Simulation summary

crystal  symmetry  case  method  remark  result  observed
MgTaRuPt  F-43m  -  DFT (PBEsol)  -  lowest optical phonon frequency at Γ (imaginary shown as negative) 131.6 cm-1  -
Y₃TiCo₈  R3m  5 GPa  r2SCAN meta-GGA  doubtful  relative volume change -3.623 %  -
RhSi₄O₁₀  P4/ncc  -  BEEF-vdW  -  atomic volume 14.6 A^3/atom  -
Au  Fm-3m  -2.4% uniaxial strain along [110]  MS1  -  electronic DOS in a window of about ±0.2 eV centered on the Fermi energy 0.279 states/eV per atom; Fermi-surface average of vF 13.66 10⁵ m/s  -
CO₂ (carbon dioxide)  P4₂/mnm  -  G0W0+BSE  -  Eb (lowest direct exciton) 4.611 eV; BSE refractive index at 589 nm 1.479  CO2 (cubic): refractive index = 1.4 (at 589 nm, solid CO2)
HfRh₄Ag₂Si  P4/mmm  cell parameters taken from HfRh₄Zn₂Si  HSE06 hybrid DFT  -  stiffness matrix element C33 322.4 GPa; stiffness matrix element C44 106.1 GPa; Poisson's ratio (Voigt–Reuss–Hill average) 0.387; polycrystalline longitudinal sound velocity 5.489 km/s; aggregate shear-wave velocity VS 2.355 km/s; θD from elastic constants 329.6 K  -
Heusler UNi₂In  -  under biaxial strain of +2.4% in the (001) plane  HSE06 hybrid DFT  doubtful: the cells may be in different spin or electronic states, so their differences needn't come from the stated change  atomic volume 17.3 A^3/atom  -
RuPt6Ni  P4/mmm  -  DFT (PBEsol)  without LO-TO splitting  highest-frequency Γ mode without LO–TO splitting 210 cm-1  -
Cd₂SnSiP₄  I4̄  -  SOGGA11  -  formation enthalpy -0.15 eV/atom  -
Y₂NiZn  P4/mmm  -  DFT (PBEsol)  -  stiffness matrix element C13 54.73 GPa; stiffness matrix element C33 115.5 GPa; stiffness matrix element C44 34.02 GPa; Poisson's ratio (Voigt–Reuss–Hill average) 0.299; polycrystalline longitudinal sound velocity 4.513 km/s; aggregate shear-wave velocity VS 2.417 km/s  -
Hf₂Zr₂C₂SeS  P3m1  P3m1 site ordering, fraction of unlike pairs = 37%  HSE06 hybrid DFT  -  electronic DOS in a window of about ±0.4 eV centered on the Fermi energy 0.167 states/eV per atom  -
Ti2Nb5  C2/m  on the lattice of Ti2Mo5  HSE06 hybrid DFT  -  calculated energy band gap 0.00 eV  -